{"compound": "antipolar orthorhombic (Pbca) ZrO₂ doped with 3.12 cat.% Ge", "system": "cell and ions relaxed to zero stress, single Zr₃₁GeO₆₄ SQS cell", "method": "DFT (PBEsol)", "remark": "not checked against measurements", "energy relative to the polar Pca21 phase [meV per formula unit]": 1.5}
{"compound": "non-polar orthorhombic (Pbcn) HfO2 with Al on 6.25% of the cation sites and compensating vacancies on 1.56% of the O sites, with the dopants filling adjacent cation planes in turn, normal to the polar phase's b axis", "system": "variable-cell relaxation to zero stress, Hf₃₀Al₂O₆₃ supercell", "method": "DFT (PBEsol)", "remark": "not checked against measurements", "energy relative to the polar Pca21 phase [meV per formula unit]": 44.8}
{"compound": "(In,Ta)-codoped HfO₂ in the non-polar Pbcn phase, with In on 3.12% and Ta on 3.12% of cation sites", "system": "cell and ions relaxed to zero stress, single Hf₃₀InTaO₆₄ SQS cell", "method": "DFT-LDA", "remark": "not checked against measurements", "energy relative to the polar Pca21 phase [meV per formula unit]": 111.9}
{"compound": "tetragonal (P42/nmc) Hf0.5Zr0.5O2 with Sc on 12.5% of the cation sites and Ta on 12.5% of the cation sites", "system": "stress-free, one quasi-random Hf12Zr12Sc4Ta4O64 cell", "method": "DFT-LDA", "remark": "the same calculation in r2SCAN+rVV10 missed its lab check", "energy relative to the polar Pca21 phase [meV per formula unit]": 45.6}
{"compound": "P21/c-phase ZrO₂ with 6.25% of cation sites La, 3.12% of cation sites Si and 1.56% of O sites vacant to compensate charge", "system": "cell and ions relaxed to zero stress, single Zr₂₉La₂SiO₆₃ SQS cell", "method": "DFT (PBEsol)", "remark": "not checked against measurements; the monoclinic phase is strongly distorted", "energy relative to the polar Pca21 phase [meV per formula unit]": -31.3}
{"compound": "antipolar Pbca phase of Hf₀.₅Zr₀.₅O₂ with uncompensated oxygen vacancies at 1.56% of the oxygen sites", "system": "cell and ions relaxed to zero stress, single Hf₁₆Zr₁₆O₆₃ SQS cell", "method": "r2SCAN meta-GGA", "remark": "not checked against measurements", "energy relative to the polar Pca21 phase [meV per formula unit]": -14.6}
{"compound": "antipolar orthorhombic (Pbca) ZrO2 with C on 3.12% of the cation sites", "system": "stress-free, one quasi-random Zr31CO64 cell", "method": "DFT (PBEsol)", "remark": "not checked against measurements", "energy relative to the polar Pca21 phase [meV per formula unit]": -7.8}
{"compound": "ZrO₂:Y (monoclinic P21/c, 12.5 cat.% Y, compensating V_O at 3.12% of O sites, dopants sequentially filling adjacent cation planes ⊥ polar-phase c axis)", "system": "variable-cell relaxation to zero stress, Zr₂₈Y₄O₆₂ supercell", "method": "r2SCAN meta-GGA", "remark": "not checked against measurements; the polar phase is strongly distorted", "energy relative to the polar Pca21 phase [meV per formula unit]": -20.6}
{"compound": "tetragonal (P42/nmc) HfO2 with Y on 6.25% of the cation sites, compensating vacancies on 1.56% of the O sites and uncompensated vacancies on 1.56% of the O sites", "system": "stress-free, one quasi-random Hf30Y2O62 cell", "method": "r2SCAN+rVV10", "remark": "this method missed its lab check; the tetragonal cell is distorted, and is tetragonal only on average", "energy relative to the polar Pca21 phase [meV per formula unit]": 28.7}
{"compound": "Ti-doped orthorhombic Pbcn Hf₀.₅Zr₀.₅O₂ with 18.8% of cation sites doped", "system": "cell and ions relaxed to zero stress, single Hf₁₃Zr₁₃Ti₆O₆₄ SQS cell", "method": "r2SCAN+rVV10", "remark": "not checked against measurements", "energy relative to the polar Pca21 phase [meV per formula unit]": 24.0}
{"compound": "Lu-doped m-Hf₀.₅Zr₀.₅O₂ (P21/c), 18.8 cat% Lu, with 4.69% compensating O vacancies", "system": "cell and ions relaxed to zero stress, single Hf₁₃Zr₁₃Lu₆O₆₁ SQS cell", "method": "DFT (PBEsol)", "remark": "not checked against measurements; the polar phase is strongly distorted; the monoclinic phase is strongly distorted", "energy relative to the polar Pca21 phase [meV per formula unit]": -29.9}
{"compound": "antipolar Pbca-Hf₀.₅Zr₀.₅O₂ with 3.12% of the host cations replaced by gallium and 3.12% by tantalum", "system": "cell and ions relaxed to zero stress, single Hf₁₅Zr₁₅GaTaO₆₄ SQS cell", "method": "r2SCAN meta-GGA", "remark": "not checked against measurements", "energy relative to the polar Pca21 phase [meV per formula unit]": -7.3}